Computed values

DFT-LDA run on CdZn3SeSTe2 (P3m1), (1,1) superlattice finished: ρ = 5.652 g/cm^3, avg. NN distance rNN = 2.472 angstrom, length of lattice vector a = 4.090 angstrom, c lattice constant = 13.68 angstrom, mean nearest-neighbour (NN) distance of selenium for a coordination number of 4 = 2.453 angstrom, mean nearest-neighbour (NN) distance of sulfur for a coordination number of 4 = 2.443 angstrom
HSE06@PBE run on SnSiO4 (F-43m) finished: calculated Eg = 4.90 eV
MACE-MPA-0+D3(BJ) (machine-learned potential) run on WMoSe2S2 (P-6m2), (2,2) superlattice finished: C44 = 12.27 GPa, highest phonon frequency at q = 0 for the cell used in the calculation = 424.5 cm^-1, Poisson's ratio from the Hill-averaged bulk and shear moduli = 0.230
MACE-MPA-0 (machine-learned potential) run on Ba2ZrSnO6 (P4/mmm) finished: mean atomic volume = 15.0 Å³/atom
DFT (PBEsol) run on Mg2CdAs2 (P-4m2) finished: length of lattice vector a = 3.904 angstrom, c lattice constant = 6.985 angstrom, ρ = 4.849 g/cm^3, avg. NN distance rNN = 2.687 angstrom, mean nearest-neighbour (NN) distance of arsenic for a coordination number of 7 = 2.766 angstrom
DFT (PBE) run on Cu2MnSnSe2S2 (P-421m), (2,2) superlattice finished: electronic density of states near the Fermi level (within about 0.4 eV) = 0.202 states/eV per atom, spin polarisation in the vicinity of the Fermi level = 10.91 %, largest on-site spin moment = 4.114 μB
PW91 run on FeCoB2 (Amm2) (remark: doubtful: it includes the strain energy of another functional's geometry) finished: E_form = -0.33 eV per atom
r2SCAN meta-GGA run on GaAlNAs (P3m1) finished: calculated Eg = 0.00 eV
r²SCAN+D3(BJ) run on InGaSeTe, sheet, two layers, turned 180°, Te over In (remark: doubtful) finished: E_vac − E_VBM = 5.92 eV
Stillinger-Weber (force field) run on CdZn3S2Te2 (P3m1) finished: mean atomic volume = 25.2 Å³/atom
r2SCAN meta-GGA run on TiWAl4 (F-43m) (remark: doubtful: it includes the strain energy of another functional's geometry) finished: E_form = -0.13 eV per atom
r²SCAN+rVV10 run on PbBi2Te4, isolated sheet, bilayer, one layer rotated by 180°, Te over deeper-lying Te (remark: doubtful) finished: EA = 4.30 eV
PBE+D3(BJ) run on Bi2SeTe2, sheet, two layers, parallel, Te over Se (remark: doubtful) finished: E_vac − E_VBM = 5.66 eV
DFT-LDA run on Ni3Sn2BiSb (Cm), (1,1) superlattice (remark: doubtful: it includes the strain energy of another functional's geometry) finished: E_form = -0.19 eV per atom
r²SCAN+D3(BJ) run on BiSbSe2Te, sheet finished: length of lattice vector a = 4.156 angstrom, avg. NN distance rNN = 2.896 angstrom, thickness between the outermost atoms = 7.216 angstrom
r2SCAN meta-GGA run on Zr2TaTiSi4 (Pm), (2,2) superlattice finished: electronic density of states near the Fermi level (within about 0.4 eV) = 0.383 states/eV per atom
r2SCAN meta-GGA run on TiWAlC (P63mc) finished: ρ = 8.437 g/cm^3, avg. NN distance rNN = 2.274 angstrom, length of lattice vector a = 3.004 angstrom, c lattice constant = 13.64 angstrom, mean nearest-neighbour (NN) distance of titanium for a coordination number of 3 = 2.091 angstrom
rev-vdW-DF2 run on molybdenum(IV) telluride, isolated sheet finished: length of lattice vector a = 3.529 angstrom, avg. NN distance rNN = 2.729 angstrom, thickness between the outermost atoms = 3.629 angstrom
PET-OMat-S (machine-learned potential) run on BaPbTi2O6 (Pmm2), 1 + 1 superlattice finished: mean atomic volume = 13.3 Å³/atom
SevenNet-l3i5 (machine-learned potential) run on CeLaTa2S2 (P4mm) finished: mean atomic volume = 24.0 Å³/atom
PET-OMat-S (machine-learned potential) run on Pd2GeSi (Pmn21) finished: Voigt–Reuss–Hill shear modulus = 45.15 GPa, polycrystalline Young's modulus (Hill) = 121.8 GPa, highest phonon frequency at q = 0 for the cell used in the calculation = 347.7 cm^-1
DFT (PBEsol) run on In2AlGaAs2P2 (Pmm2), (1,1) superlattice finished: mean atomic volume = 24.0 Å³/atom
DFT (PBE) run on SrPdPt (P-4m2), 2 + 2 superlattice finished: mean atomic volume = 20.6 Å³/atom
DFT (PBEsol) run on KSnSb (P63mc) finished: E_form = -0.33 eV per atom